| Formula | System | Method | Remark | Smallest bond length between H of the adsorbate and Mo of the surface [Å] |
|---|---|---|---|---|
| atomic H coadsorbed with 9.0 preadsorbed C atoms per nm² on Mo(321) | 1.11 nm² cell | rev-vdW-DF2 | the surface itself rearranges; the search may have missed a lower arrangement of the layer; may include a further rebuilding of the surface | 1.89 |